Simulation summary

intermetallic WIr₂ [Pnma] / DFT (r2SCAN) / DOS at EF: 0.25 per eV per atom
TlCuSbTe₃ [P2₁/m] / r2SCAN+rVV10 / DOS at EF: 0.37 per eV per atom
intermetallic Ca₂LaNi₄In₂ [C2/m] / DFT (r2SCAN) / DOS at EF: 0.61 per eV per atom
URh6Si4 [P-6m2] / DFT (r2SCAN) / DOS at EF: 0.33 per eV per atom
HfNiP [P63/mmc] / DFT (r2SCAN) / DOS at EF: 0.50 per eV per atom
indium titanium selenide InTiSe₂ [R-3m] / DFT (r2SCAN) / DOS at EF: 0.56 per eV per atom
Sr4PdZn [C2/c] / DFT (r2SCAN) / DOS at EF: 0.72 per eV per atom
yttrium scandium arsenide Y₂ScAs₃ [P-3m1] / DFT (r2SCAN) / DOS at EF: 0.088 per eV per atom
Pd2SnGe [P21/m] / DFT (r2SCAN) / DOS at EF: 0.30 per eV per atom
NiPd3Ge2 [Ibam] / DFT (r2SCAN) / DOS at EF: 0.16 per eV per atom
barium nickel arsenide Ba₃Ni₄As₄ [Pmmm] / DFT (r2SCAN) / DOS at EF: 0.47 per eV per atom
intermetallic Ba₁₂IrAg₆ [R-3] / DFT (r2SCAN) / DOS at EF: 0.66 per eV per atom
barium aluminum germanide Ba₂Al₇Ge [P-4m2] / DFT (r2SCAN) / DOS at EF: 0.23 per eV per atom
Th₂CmO₆ [P-3m1] / DFT (r2SCAN) / DOS at EF: 0.19 per eV per atom
SrCa3Co [P21/m] / DFT (r2SCAN) / DOS at EF: 0.71 per eV per atom
intermetallic Sr₂Ag₄ZnGa₃ [P-4m2] / DFT (r2SCAN) / DOS at EF: 0.53 per eV per atom
LaPO [Cmcm] / DFT (r2SCAN) / DOS at EF: 0.17 per eV per atom
neodymium tritelluride [Cmcm] / r2SCAN+rVV10 / DOS at EF: 0.20 per eV per atom
intermetallic Y₂Co₅Ga₄ [Fmmm] / DFT (r2SCAN) / DOS at EF: 0.43 per eV per atom
PuRu₂SiC [Cmcm] / DFT (r2SCAN) / DOS at EF: 0.80 per eV per atom
yttrium gallium telluride Y₄GaTe₃ [Cmmm] / r2SCAN+rVV10 / DOS at EF: 0.32 per eV per atom
Rb5CeO4 [Cmmm] / r2SCAN+rVV10 / DOS at EF: 0.092 per eV per atom
intermetallic Mn₆NiRh₅ [Immm] / DFT (r2SCAN) / DOS at EF: 0.60 per eV per atom
intermetallic Mg₃Pt₄Ga [I4/mmm] / DFT (r2SCAN) / DOS at EF: 0.19 per eV per atom
intermetallic YCoGa₃ [Pnma] / DFT (r2SCAN) / DOS at EF: 0.43 per eV per atom
Sr5InSi2 [I4/mcm] / DFT (r2SCAN) / DOS at EF: 0.37 per eV per atom
magnesium cobalt phosphide Mg₂Co₃P [R-3m] / DFT (r2SCAN) / DOS at EF: 0.30 per eV per atom
HfTiCSb [P-3m1] / DFT (r2SCAN) / DOS at EF: 0.59 per eV per atom
intermetallic BaMg₃Ag₂ [P6/mmm] / DFT (r2SCAN) / DOS at EF: 0.52 per eV per atom
zirconium nickel germanide ZrNiGe₂ [P4/nmm] / DFT (r2SCAN) / DOS at EF: 0.54 per eV per atom
platinum silver antimonide Pt₁₄AgSb [Cmmm] / DFT (r2SCAN) / DOS at EF: 0.91 per eV per atom
intermetallic SrRhPdBi₂ [P2₁/m] / r2SCAN+rVV10 / DOS at EF: 0.57 per eV per atom